First-principles data

Within DFT (PBE), a neutral Ti vacancy in TiSiO4 (space group I-4) (24-atom cell, from the pure elements) is found to have a formation energy E_f of 16.61 eV.
A neutral P vacancy (site 5 of 7) in InAl6P7 (space group Cm) (42-atom cell, from the pure elements) was studied in DFT (PBEsol), where its formation energy E_f equals 4.13 eV.
Within r2SCAN meta-GGA, neutral V_Nb in C₂NbTa (space group P4/mmm, tetragonal) (pure-element reservoirs, 32-atom supercell) (remark: doubtful) is found to have a formation energy E_f of 4.07 eV.
Within DFT (PBEsol), neutral V_O (site 1 of 4) in MgO₄Zn₃ (space group P3m1, trigonal) (pure-element reservoirs, 32-atom supercell) is found to have a formation energy E_f of 4.43 eV.
A neutral Zn vacancy (site 2 of 3) in BeZn3S3Se (space group P3m1) (32-atom cell, from the pure elements) was studied in DFT (PBE) (remark: doubtful: it includes the strain energy of another functional's geometry), where its formation energy E_f equals 3.20 eV.
Neutral V_N in C₂NTaZr₂ (space group I4/mmm, tetragonal) (pure-element reservoirs, 30-atom supercell) was studied in DFT (PBEsol), where its formation energy E_f equals 2.40 eV.
Within DFT (PBEsol), neutral V_Si (site 5 of 5) in Ge₇Si₅ (space group R3, rhombohedral) (24-site supercell, μ_Ge at the Ge-rich limit) is found to have a formation energy E_f of 2.48 eV.
Within optB88-vdW, neutral Se_Te (site 4 of 4) in Bi₃SeTe₂ (space group P3m1, trigonal) (pure-element reservoirs, 36-atom supercell) (remark: doubtful: it includes the strain energy of another functional's geometry) is found to have a formation energy E_f of -0.39 eV.
Within PBE+D3(BJ), neutral V_S (next to 3 Tl) in GaSSeTl (space group P3m1, trigonal) (pure-element reservoirs, 32-atom supercell) is found to have a formation energy E_f of 1.23 eV.
Neutral V_Co (6-fold site) in spinel tricobalt tetraoxide (28-site supercell, μ_O at the O-rich limit) was studied in DFT (PBEsol), where its formation energy E_f equals -0.50 eV.
Within vdW-DF-cx, neutral S_Se in HfSSe (space group P3m1, trigonal) (in-plane strain: +1% biaxial, plane: (0001), cell size: 27 atoms, μi = μi(pure element)) (remark: doubtful: it includes the strain energy of another functional's geometry) is found to have a formation energy E_f of -0.55 eV.
Neutral Si_Ti in C54 titanium disilicide (space group Fddd, orthorhombic) (Si-rich chemical potentials, 36 atoms per supercell, biaxial ε∥ = -3% in (010)) was studied in SevenNet-l3i5 (machine-learned potential), where its formation energy E_f equals 1.45 eV.
Within DFT-LDA, neutral V_Si (site 2 of 4) in C₅Si₄Sn (space group P3m1, trigonal) (pure-element reservoirs, 40-atom supercell) (remark: doubtful: it includes the strain energy of another functional's geometry) is found to have a formation energy E_f of 7.24 eV.
A neutral P vacancy (next to 1 Al and 3 In) in In2Al2P3As (space group Cm) (under +0.5% of biaxial strain in the (001) plane (on the ordered crystal's own axes), 48-atom cell, from the pure elements) was studied in DFT (PBE) (remark: doubtful: it includes the strain energy of another functional's geometry), where its formation energy E_f equals 2.54 eV.
Neutral V_In in InTl₅Y₂ (space group I4/mmm, tetragonal) (pure-element reservoirs, 32-atom supercell) was studied in PET-OMAD-S (machine-learned potential), where its formation energy E_f equals 0.92 eV.
Neutral V_Si in Ge₇Si (space group R3, rhombohedral) (32-site supercell, μ_Si at the Si-rich limit) was studied in DFT-LDA, where its formation energy E_f equals 0.84 eV.
Within SCAN, neutral V_Sc in AlN₂Sc (space group R3m, rhombohedral) (pure-element reservoirs, 28-atom supercell) (remark: doubtful: it includes the strain energy of another functional's geometry) is found to have a formation energy E_f of 9.16 eV.
Neutral V_Th in Al₂Au₂Th (space group P4/nmm, tetragonal) (pure-element reservoirs, 30-atom supercell) was studied in r2SCAN meta-GGA, where its formation energy E_f equals 4.15 eV.
Neutral Fᵢ in Ba₂HfO₆Zr (space group P4/mmm, tetragonal) (pure-element reservoirs, 30-atom supercell) was studied in r2SCAN meta-GGA (remark: doubtful: it includes the strain energy of another functional's geometry), where its formation energy E_f equals -0.11 eV.
A neutral Se-on-Sn antisite (site 4 of 4) in Sn4GeSeTe4 (space group Cm) (30-atom cell, from the pure elements) was studied in DFT (PBE) (remark: doubtful: it includes the strain energy of another functional's geometry), where its formation energy E_f equals 1.28 eV.
Within DFT (PBEsol), neutral V_N (next to 5 Nb and 1 Ta) in HfN₆Nb₄Ta (space group Pm, monoclinic) (pure-element reservoirs, 24-atom supercell) is found to have a formation energy E_f of 2.88 eV.
Within AM05, neutral Si_Ge in GeSiW (space group I4mm, tetragonal) (pure-element reservoirs, 27-atom supercell) (remark: doubtful: it includes the strain energy of another functional's geometry) is found to have a formation energy E_f of -0.68 eV.
Neutral V_O (3-fold site) in Hf₃O₈Ti (space group I4̄2m, tetragonal) (pure-element reservoirs, 24-atom supercell) was studied in MACE-MPA-0 (machine-learned potential), where its formation energy E_f equals 5.21 eV.
A neutral Nb-on-Ta antisite in Ta2NbC3 (space group P-3m1) (24-atom cell, from the pure elements) was studied in DFT (PBE) (remark: doubtful: it includes the strain energy of another functional's geometry), where its formation energy E_f equals 0.03 eV.